Crystal; System; Method; Remark; Result
decomposition of SiCl2I* into SiCl2* and I* over Ni/Si-terminated NiSi(010) (lattice constants ordered b < a < c); -; rev-vdW-DF2; this method missed its lab check; forward activation barrier from the adsorbed reactant 0.08 eV
bare Rh(111) slab; "surface Rh atom (bonded to H and 9 Rh, and to C of the adsorbate; 0.1 Å above the adsorbate-free surface's top heavy atom) beside the adsorbed product of the step OMe* → O* + CH3* (earlier: OMe is adsorbed alone), adsorption density 1.01 nm⁻²"; r2SCAN+rVV10; the product may have lower forms; "Rh-H bond distance 1.93 Å; length of the shortest rhodium–rhodium bond 2.64 Å; longest Rh–Rh bond length 2.78 Å; Rh–C bond length to the adsorbate 2.36 Å"
amorphous SiO2 with 2.1 OSiMe3 and 2.1 OH per nm²; "surface O atom (bonded to H and Si, and to Hf of the adsorbate; donating an H bond to O; 2.7 Å below the adsorbate-free surface's top heavy atom; one of 2 alike) beside intact adsorbed HfBr4, coverage 0.69 per nm²"; r2SCAN ΔSCF on r2SCAN+rVV10 geometries; "its lab check passed, but had no case like this; one small patch, and a learned potential made the glass; the surface is metastable, as it has a lower form"; "O 1s core-level binding energy (CLBE, from the surface's pre-adsorption vacuum level, aligned to one measured peak) 538.13 eV; O 1s chemical shift referenced to the substrate's own O 1s line 0.55 eV; initial-state O 1s chemical shift referenced to the substrate signal 0.54 eV; final-state (screening) contribution to the O 1s binding energy shift from the substrate line 0.01 eV"
reaction Ir(CH2CHCHCH2)(Cp)* + O* → Ir(CH2CHCHCH2)* + cyclo[CH(O)CHCHCHCH]* on Ir(211) precovered with 7.7 O per nm²; supercell area of 1.82 nm²; optB88-vdW//rev-vdW-DF2; "the same calculation in rev-vdW-DF2 missed its lab check on clean surfaces' barriers; the path's real top is probably higher; only an estimate, as no saddle converged"; transition-state energy relative to the separately adsorbed reactants 2.82 eV
threefold-coordinated Si atom bonded to two Si and one O, close to the HfO2/Si(001) interface; 0.4 Å into the Si from interface 1, the upper (001) face of Si against HfO2, total charge 0, reaction: Si-H + H2O → Si-OH + H2; r2SCAN+rVV10; "one path at one site in one model; the reactants have a lower arrangement; the start differs between HSE06 and r2SCAN; not checked against measurements"; energy of reaction (final minus initial state) -1.09 eV
O_1 on Cu(110); -; transition-state theory on PBEsol with r2SCAN+rVV10's prefactor; "the same calculation in r2SCAN+rVV10 missed its lab check on barriers; only a scale, as the barrier is under 3 kT"; hopping rate per path in the easiest direction at 400 °C 1.6e+11 s⁻¹
tetragonal polymorph of HfO2 (P42/nmc) with 9.38% of its cation sites taken by Y and 9.38% by V; zero stress, one Hf26Y3V3O64 special quasirandom structure (SQS); r2SCAN; "the same calculation in r2SCAN+rVV10 missed its lab check; the tetragonal cell is distorted, and is tetragonal only on average; the cell is held, and may deform if free"; "ε_r^S (static, mean) 38.0; smallest principal component of the clamped static dielectric tensor 23.6; intermediate principal component of the static permittivity tensor (clamped) 42.1; largest principal low-frequency dielectric constant, clamped (fixed strain) 48.4"
Ru growth on Ru(10-11) by thermal ALD, half-cycle A: Ru(Me-amd)2(CO)2, half-cycle B: N2H4; doses: 10 Pa for 2 s then 100 Pa for 10 s, with 5 s purges, Me-amd: N,N'-dimethylacetamidinate; a mean-field microkinetic model on optB88-vdW//rev-vdW-DF2 (worse than guessing on published processes); "this model missed its lab check; the precursor already loosens a ligand as it lands; the model has no sink for the precursor's carbon, so any that stays limits growth; self-limited growth"; "net growth per cycle of ruthenium at a deposition temperature of 300 °C 3.6 atoms/nm²; net growth per cycle of ruthenium at a deposition temperature of 400 °C 2.7 atoms/nm²"